First-principles data

We ran DD-PBE0 on HSE06 geometries on substitutional Sc on the Hf site paired with substitutional Si on the Hf site (ScHf–SiHf) in ferroelectric orthorhombic HfO2 (charge -2, spin 1/2, about C1 symmetry, nucleus: O with 1 Si at 1.70 Å and 2 Hf at 2.09 to 2.24 Å, 1.7 Å from the atom with the most spin) (remark: the electron may be partly the host's own; the sign means little, as η is near 1) and found that its ¹⁷O quadrupole coupling constant is -3.55 MHz.